Calculated properties

1. aqueous reaction Si(NH2)2(OH)-N(SiH3)2 + H2F3⁻ (Si–N scission, SiN_x cluster model), with 3 extra explicit water molecules and 1 M etchant, via an associative route: ωB97M-V/SMD//B3LYP-D4 (remark: this method missed its lab check) electronic energy of the reactant complex relative to the isolated reactants -76.8 kJ mol⁻¹, ΔE_elec of TS1 (Si–F formation, H transfer) vs. separated reactants -52.5 kJ mol⁻¹, electronic energy of adduct IM1 with respect to the separated reactants -112.6 kJ mol⁻¹, TS2 electronic energy (2 × H transfer, vs. free reactants) -90.7 kJ mol⁻¹, electronic energy of the second intermediate (adduct) relative to the isolated reactants -128.8 kJ mol⁻¹, electronic energy of INT3 (adduct) relative to the separated reactants -190.2 kJ mol⁻¹
2. the aqueous cleavage of the Si-C bond of SiF3-CH=CH2 (a cluster model of a low-k film, as made or after a plasma) by F⁻, 3 further explicit waters, etchant at 1 mol/L, associative path: ωB97M-V/SMD//B3LYP-D4 (remark: this method missed its lab check) electronic energy of the reactant complex relative to the isolated reactants -22.3 kJ mol⁻¹, electronic energy of adduct IM1 with respect to the separated reactants -84.3 kJ mol⁻¹, TS2 electronic energy referenced to the free reactants (Si-O bond-forming step) -62.8 kJ mol⁻¹, electronic energy of the second intermediate (adduct) relative to the isolated reactants -76.4 kJ mol⁻¹, electronic energy change from the separated reactants to the third transition state, in which the Si–C bond is cleaved and H is transferred 30.5 kJ mol⁻¹, ΔE_elec of the product complex vs. separated reactants -179.3 kJ mol⁻¹
3. the aqueous cleavage of the Si-Br bond of Si(SiH3)3-Br (a cluster model of silicon after a halogen's etch) by F⁻, 2 further explicit waters, etchant at 1 mol/L, associative path: ωB97M-V/SMD//B3LYP-D4 (remark: this method missed its lab check) electronic energy of the reactant complex relative to the isolated reactants -27.0 kJ mol⁻¹, electronic energy ΔE of the addition intermediate referenced to the free reactants -112.9 kJ mol⁻¹, ΔE_elec of the product complex vs. separated reactants -117.3 kJ mol⁻¹
4. the aqueous cleavage of the Si-O bond of Si(CH3)(OH)2-OSi(OH)3 (a cluster model of a low-k organosilicate) by HF with HCl, 3 further explicit waters, etchant at 1 mol/L, its parts already together, associative path: ωB97M-V/SMD//B3LYP-D4 (remark: this method missed its lab check) electronic energy of the reactant complex relative to the isolated reactants -71.5 kJ mol⁻¹, relative electronic energy of TS1 (Si–F formation and 2 H transfers, separated reactants taken as zero) -32.1 kJ mol⁻¹, electronic energy of adduct IM1 with respect to the separated reactants -52.0 kJ mol⁻¹, ΔE(TS2, H transfer) relative to separated reactants -31.6 kJ mol⁻¹, electronic energy of the second intermediate (adduct) relative to the isolated reactants -41.2 kJ mol⁻¹, electronic energy change from the separated reactants to the third transition state, in which the Si–O bond is cleaved and H is transferred -34.3 kJ mol⁻¹
5. the aqueous oxidation of the Ge-Si bond of GeH(SiH3)2-SiH3 (a cluster model of SiGe) by H2O2 with HCl, 3 further explicit waters, etchant at 1 mol/L, its parts already together, one-step oxidation: ωB97M-V/SMD//B3LYP-D4 (remark: this method missed its lab check) electronic energy of the reactant complex relative to the isolated reactants -19.2 kJ mol⁻¹, electronic energy of the transition state relative to the separated reactants (Ge-O forms, Si-O forms, Ge-Si breaks, O-O breaks and 2 H transfers) 87.2 kJ/mol, ΔE_elec of the product complex vs. separated reactants -465.1 kJ mol⁻¹
6. Si-O bond-breaking step in wet etching of low-k SiCOH (modeled by the Si(CH3)(OH)2-OSi(OH)3 cluster) by aqueous H2F3⁻, with 3 extra explicit water molecules and 1 M etchant, via an associative route: ωB97M-V/SMD//B3LYP-D4 (remark: this method missed its lab check) electronic energy of the reactant complex relative to the isolated reactants -78.3 kJ mol⁻¹, relative electronic energy of TS1 (Si–F formation and 2 H transfers, separated reactants taken as zero) -16.2 kJ mol⁻¹, electronic energy of adduct IM1 with respect to the separated reactants -34.8 kJ mol⁻¹, ΔE(TS2, H transfer) relative to separated reactants -44.9 kJ mol⁻¹, electronic energy of the second intermediate (adduct) relative to the isolated reactants -44.8 kJ mol⁻¹, electronic energy of TS3 (Si-O bond cleavage) relative to the separated reactants -40.1 kJ mol⁻¹
7. oxidative attack of peroxyacetic acid on the Si-C bond of Si(OSiH3)(OH)2-CH3 (a low-k organosilicate cluster model) in aqueous solution, 3 extra explicit H2O, [etchant] = 1 M, multistep oxidation pathway: ωB97M-V/SMD//B3LYP-D4 (remark: this method missed its lab check) electronic energy of the reactant complex relative to the isolated reactants -45.9 kJ mol⁻¹, relative electronic energy of TS1 (Si–O formation and 4 H transfers, separated reactants taken as zero) 38.0 kJ mol⁻¹, electronic energy ΔE of the addition intermediate referenced to the free reactants -1.9 kJ mol⁻¹, ΔE_elec of the product complex vs. separated reactants -386.2 kJ mol⁻¹
8. aqueous Si(OSiH3)F2-OSiH3 + H3PO4 reaction (Si–O cleavage, SiO2 cluster model), associative path, 1 extra explicit water, 1 M etchant: ωB97M-V/SMD//B3LYP-D4 (remark: this method missed its lab check) electronic energy of the reactant complex relative to the isolated reactants -42.5 kJ mol⁻¹, electronic energy of transition state 1 (silicon–oxygen bond formation) referenced to the infinitely separated reactants -30.7 kJ mol⁻¹, electronic energy ΔE of the addition intermediate referenced to the free reactants -37.9 kJ mol⁻¹, ΔE(TS2, Si–O cleavage + H transfer) vs. separated reactants -3.1 kJ mol⁻¹, ΔE_elec of the product complex vs. separated reactants -27.8 kJ mol⁻¹